Computed values

CsNpBr6 (P-31c)
functional: r2SCAN+U
E_form: -1.49 eV per atom

Sr2MnIrO6 (I4/m)
functional: r2SCAN+U
E_form: -2.22 eV per atom

Ba2As6O11 (No. 2)
functional: r²SCAN
E_form: -1.79 eV per atom

AlNi15Sb4 (No. 123)
functional: r²SCAN
E_form: -0.16 eV per atom